Simulation summary

| Compound | System | Theory | Remark | Defect level (+1/0) measured from the valence band edge of monoclinic HfO2 [eV] |
|---|---|---|---|---|
| an O vacancy with added H near the interface of monoclinic HfO2(001) on amorphous SiO2 | 1.5 Å into the monoclinic HfO2 from interface 1 | HSE | one site in one model; a metastable level; this method missed its lab check | 4.78 |